First-principles data

Crystal	Space group	System	Theory	Result
Zn<sub>2</sub>LaMg<sub>2</sub>	I4/mmm, no. 139	(110) plane strained biaxially by -2%	SevenNet-l3i5 (machine-learned potential)	energy difference ΔE with respect to the unstrained lattice 4.515 meV/atom; average in-plane normal stress (+ tensile, − compressive) -1.585 GPa
TiCsO<sub>6</sub>I	P312, no. 149	(0001) plane strained biaxially by -1%	r2SCAN+D3(BJ)	energy difference ΔE with respect to the unstrained lattice 2.353 meV/atom; average in-plane normal stress (+ tensile, − compressive) -2.199 GPa
GaIn<sub>2</sub>Y<sub>2</sub>N<sub>5</sub>	R-3m, no. 166	(10-10) plane strained biaxially by -1.5%	DFT-PBEsol	energy difference ΔE with respect to the unstrained lattice 5.417 meV/atom; average in-plane normal stress (+ tensile, − compressive) -4.797 GPa
AlInPSb	R3m, no. 160	+1.2% uniaxial deformation along [1-100]	DFT-r2SCAN	energy difference ΔE with respect to the unstrained lattice 0.965 meV/atom; stress along the uniaxial loading direction (positive for tension) 0.944 GPa
KNbO3	Amm2	-0.8% biaxial strain in the (010) plane	PET-OMat-S+D3(BJ) (machine-learned potential)	energy difference ΔE with respect to the unstrained lattice 1.654 meV/atom; average in-plane normal stress (+ tensile, − compressive) -2.520 GPa
AuLiH<sub>2</sub>	R-3m, no. 166	-1% uniaxial deformation along [11-20]	PBEsol+D3	energy difference ΔE with respect to the unstrained lattice 0.210 meV/atom; stress along the uniaxial loading direction (positive for tension) -0.657 GPa
chalcopyrite cadmium germanium phosphide	-	-1.5% uniaxial deformation along [001]	DFT-r2SCAN	energy difference ΔE with respect to the unstrained lattice 0.921 meV/atom; stress along the uniaxial loading direction (positive for tension) -0.858 GPa
In<sub>7</sub>P<sub>2</sub>As<sub>3</sub>Sb<sub>2</sub>	R3m, no. 160	uniaxial ε_[1-100] = -2.25%, ε<sub>⊥</sub> = 0	DFT-HSE06	energy difference ΔE with respect to the unstrained lattice 4.923 meV/atom; stress along the uniaxial loading direction (positive for tension) -2.373 GPa
thallium hexafluoroantimonate	R-3m, no. 166	[1-100]–[11-20] shear strain: +1.5%	PET-OMat-S (machine-learned potential)	energy difference ΔE with respect to the unstrained lattice -0.968 meV/atom; shear stress component 0.066 GPa
Al<sub>4</sub>GaInP<sub>6</sub>	P3m1, no. 156	(0001) biaxial strain, ε<sub>∥</sub> = -3%, ε<sub>⊥</sub> = 0	GFN1-xTB (tight binding)	energy difference ΔE with respect to the unstrained lattice 22.96 meV/atom; average in-plane normal stress (+ tensile, − compressive) -5.877 GPa
Sb2S2Te	R-3m	-1.5% biaxial strain in the (0001) plane	optB86b-vdW	energy difference ΔE with respect to the unstrained lattice 3.456 meV/atom; average in-plane normal stress (+ tensile, − compressive) -1.372 GPa
Al<sub>2</sub>Ni<sub>3</sub>PdTi<sub>2</sub>	P-4m2, no. 115	[001]–[100] shear strain: +1.5%	PET-OMat-S (machine-learned potential)	energy difference ΔE with respect to the unstrained lattice 0.744 meV/atom; shear stress component 1.186 GPa